- the aqueous cleavage of the Sn-O bond of Sn(OH)3-OGa(OH)2(H2O) (a cluster model of an oxide of In, Ga, Zn or Sn, such as IGZO or ITO) by OH⁻, 3 further explicit waters, etchant at 1 mol/L, hydrolysis: B3LYP-D4/C-PCM (remark: this method missed its lab check; the metal has fewer neighbors than in many solids, so may react far more easily than its film; the metal may hold too few waters; ωB97M-V's barriers on metals are below measured ones; forms with a further bridge, which can be much lower, were left out) increase in Gibbs energy at 25 °C across the pair of points setting the barrier in ωB97M-V 43.4 kJ/mol
- OH⁻-induced Si-Si cleavage in water of the SiH2-SiH2 linkage in the cyclic a-Si model cluster SiH2(SiH2)3, 3 further explicit waters, etchant at 1 mol/L, direct path with no adduct: B3LYP-D4/C-PCM (remark: this method missed its lab check) increase in Gibbs energy at 25 °C across the pair of points setting the barrier in ωB97M-V 59.1 kJ/mol